DFT results

Na2HgSe2 in I4/mmm, +0.8% biaxial strain in the (001) plane / r2SCAN / mean electronic relative permittivity 4.102 / long-wavelength refractive index (mean over directions) 2.025
Cd2MgZn3S6 in P1 / r2SCAN / mean electronic relative permittivity 5.142 / long-wavelength refractive index (mean over directions) 2.268
Rb4BeAs2 in R-3m / r2SCAN (remark: doubtful) / mean electronic relative permittivity 4.231 / long-wavelength refractive index (mean over directions) 2.057
zinc cyanamide in I-42d, -0.5% uniaxial strain along [110] / r2SCAN+D3(BJ)-ATM / mean electronic relative permittivity 3.473 / long-wavelength refractive index (mean over directions) 1.864
BeHgZn3S3Te2 in Cm / PBEsol (remark: doubtful) / mean electronic relative permittivity 8.346 / long-wavelength refractive index (mean over directions) 2.889
SrNiSeO6 in P312, at 4 GPa / PBEsol (remark: doubtful) / mean electronic relative permittivity 5.941 / long-wavelength refractive index (mean over directions) 2.438
Au2SiS3 in Cc, on the lattice of Au2GeS3 / PBEsol (remark: doubtful) / mean electronic relative permittivity 9.810 / long-wavelength refractive index (mean over directions) 3.132
ordered Cs0.5Rb0.5InI2 in C2 / r2SCAN / mean electronic relative permittivity 3.825 / long-wavelength refractive index (mean over directions) 1.956
Li2LaBiSe3S in Pm / PBEsol / mean electronic relative permittivity 8.971 / long-wavelength refractive index (mean over directions) 2.995
BeCd3S2Se2 in R3m / PBEsol (remark: doubtful) / mean electronic relative permittivity 6.770 / long-wavelength refractive index (mean over directions) 2.602
LaAuSe2 in C2/m, -3% biaxial strain in the (001) plane / PBEsol (remark: doubtful) / mean electronic relative permittivity 9.628 / long-wavelength refractive index (mean over directions) 3.103
TeSe3O in P1 / AM05 / mean electronic relative permittivity 6.848 / long-wavelength refractive index (mean over directions) 2.617
Rb3ClIBr in Imm2 / r2SCAN+D3(BJ)-ATM / mean electronic relative permittivity 2.475 / long-wavelength refractive index (mean over directions) 1.573
α-SrSiO3 in C2/c, +3.6% biaxial strain in the (001) plane, other dimensions held / r2SCAN+D3(BJ) / mean electronic relative permittivity 2.569 / long-wavelength refractive index (mean over directions) 1.603; vs measured: unstrained SrSiO3 (C2/c): refractive index = 1.599 (at 589 nm, middle principal value)
BaAlGaB2O7 in R3 / r2SCAN+D4 / mean electronic relative permittivity 2.483 / long-wavelength refractive index (mean over directions) 1.576 / birefringence (extraordinary less ordinary index) -0.066
MgS2 in R-3m / PBEsol (remark: doubtful: it relaxed to a cell whose proportions differ from the given one's by over 8%) / mean electronic relative permittivity 6.396 / long-wavelength refractive index (mean over directions) 2.529